Computed values

At the r²SCAN+rVV10 level, tetragonal cesium hafnium titanium telluride CsHf2TiTe2 [No. 123] shows an average volume per atom of 26.1 Å³ per atom.

According to DFT-r2SCAN, trigonal CaTi(BO3)2 [No. 163] has an average volume per atom of 10.5 Å³ per atom.